First-principles data

## surface step Al(acac)(CH₃)₂* → Al(CH₃)₂* + acac* on the cobalt (0001) surface, acac: acetylacetonate
optB88-vdW//rev-vdW-DF2 results
remark: this method puts whole depositions too far uphill
reaction energy for separately adsorbed reactants and products: 0.84 eV

## mono-F-terminated Ge(110), one F per top-layer Ge, etch step (*Ge)(*GeF)GeF2 + Cl(g) → (*Ge)GeClF2 + *GeF• (Cl• breaking the Ge-Ge chain bond; once the site has reacted with 1 F2), 1.36 nm² supercell
RPBE//r²SCAN+rVV10 results
remark: not checked against measurements; without the halogen atom's spin-orbit coupling
energy change from the separated reactants to the product: -1.31 eV

## Cl-terminated Si(100)-(2×1), one Cl per dimer atom, etch step (*Si)GeCl3 + *Si-Cl → *Si-*Si + GeCl4(g), where the two that stay were already bonded before the step (GeCl4 leaving, with a neighbour's Cl; once the site has reacted with 2 Cl2; Ge in place of the reacting Si atom), 1.18 nm² supercell
rev-vdW-DF2//r²SCAN+rVV10 results
remark: not checked against measurements; includes the strain of a crowded layer; the atom is taken from another neighbour than the equation's
reaction energy with products at infinite separation, best site found: -0.32 eV

## dissociation of adsorbed SiH₃Cl into adsorbed SiH₃ and Cl on the F-covered, Si-terminated Mo₃Si(110) surface (17.7 F nm⁻²), supercell area of 1.35 nm²
rev-vdW-DF2 results
remark: not checked against measurements; the surface itself rearranges; the layer rearranges into a higher form than its reference, and a lower one may exist
reaction energy for separately adsorbed reactants and products: 2.46 eV

## reaction of Al(CH₃CH(CH₂)CH₃)2* with RuF₅* to form Al(CH₃CH(CH₂)CH₃)2F* and RuF₄* on Al-terminated RuAl(100)
r²SCAN+rVV10//rev-vdW-DF2 results
remark: this method puts whole depositions too far uphill
reaction energy for separately adsorbed reactants and products: -2.79 eV

## glassy La₂Hf₂O₇, reaction La-O + HF → La-F + H-O of one molecule with one La-O bond, breaking one 2.28 Å bond picked to give a low-energy product, where the target La has 7 bonds to O and the outgoing O has 3 to La, the breaking one meeting the others at 91° and 147°
PBE0-D3(BJ) on r²SCAN+rVV10 geometries results
remark: the same calculation in r2SCAN+rVV10 missed its lab check on reaction energies; a learned potential made the glass; other bonds change too; the search is unsure in glasses with a metal; the molecule falls apart with no barrier
overall reaction energy from the free gas molecule and guest-free glass to the product (negative if downhill): -2.07 eV

## dissociation step *Pt(C₂H₄)F₅ → *PtF₅ + *C₂H₄ on the (111) facet of Pt
rev-vdW-DF2 results
remark: this method puts whole depositions too far uphill
reaction energy for separately adsorbed reactants and products: -0.43 eV

## H₁₂Si₁₀₈ model of a-Si:H with 10% H, reaction Si-Si + HBr → Si-Br + H-Si of one molecule with one Si-Si bond, attack on Si bonded to 4 Si at one representative 2.35 Å bond, displacing Si bonded to 4 Si at 98°, 100° and 102° to the breaking bond
r²SCAN on r²SCAN+rVV10 geometries results
remark: the same calculation in r2SCAN+rVV10 missed its lab check on reaction energies; a learned potential made the glass; some cells of the glass have a lower form; the molecule splits at another bond first
overall reaction energy from the free gas molecule and guest-free glass to the product (negative if downhill): 2.26 eV